cubic Y$_{2}$O$_{3}$ in Ia$\bar{3}$, Ge$_{\mathrm{Y}}$–Ge$_{\mathrm{Y}}$ center, charge -1, spin 1/2, on the Y site with 6 O at a mean 2.28 Å and the Y site with 6 O at a mean 2.28 Å, about C1 symmetry, nucleus: Ge with 3 O at 1.92 to 2.03 Å, part of the defect, 3.73 Å from the atom with the most spin | hybrid DFT (HSE06) (remark: this charge is never the stable one; the isotropic part lacks core polarization) | ⁷³Ge hyperfine principal value A$_{1}$ (ordered by increasing magnitude): -0.67 MHz | principal HFCC A(⁷³Ge), intermediate in magnitude: -0.75 MHz | largest-magnitude principal value of the ⁷³Ge hyperfine tensor: -1.00 MHz
diamond-cubic Ge in Fd$\bar{3}$m, Ag$_{\mathrm{Ge}}$, at the measured lattice, charge -2, spin 1/2, about Cs symmetry, nucleus: Ge with 4 Ge at 2.45 to 2.46 Å, 6.09 Å from the atom with the most spin, mean of 2 alike | hybrid DFT (HSE06) (remark: probably depends on the cell's size; sensitive to the k-mesh; the isotropic part lacks core polarization) | ⁷³Ge hyperfine principal value A$_{1}$ (ordered by increasing magnitude): -10.6 MHz | principal HFCC A(⁷³Ge), intermediate in magnitude: -11.0 MHz | largest-magnitude principal value of the ⁷³Ge hyperfine tensor: -16.4 MHz
alpha-quartz GeO$_{2}$ in P3$_{1}$21, F$_{\mathrm{O}}$–Al$_{\mathrm{Ge}}$ center, charge +1, spin 1/2, about C1 symmetry, nucleus: Ge with 4 O at 1.73 to 1.74 Å, 3.54 Å from the atom with the most spin | hybrid DFT (HSE06) (remark: HSE06, which gave the structure, may spread the hole too far; the isotropic part lacks core polarization) | ⁷³Ge hyperfine principal value A$_{1}$ (ordered by increasing magnitude): 1.22 MHz | principal HFCC A(⁷³Ge), intermediate in magnitude: 1.37 MHz | largest-magnitude principal value of the ⁷³Ge hyperfine tensor: 1.42 MHz
zincblende Si$_{0.5}$Ge$_{0.5}$ in F$\bar{4}$3m, Mn$_{\mathrm{i}}$, an ordered alloy, charge 0, spin 3/2, about C3v symmetry, nucleus: Ge with 4 Si at 2.40 to 2.48 Å and 1 Mn at 2.77 Å, 2.77 Å from the atom with the most spin, mean of 3 alike | hybrid DFT (HSE06) (remark: the ground state is unsure; the isotropic part lacks core polarization) | ⁷³Ge hyperfine principal value A$_{1}$ (ordered by increasing magnitude): -2.17 MHz | principal HFCC A(⁷³Ge), intermediate in magnitude: -2.73 MHz | largest-magnitude principal value of the ⁷³Ge hyperfine tensor: -4.35 MHz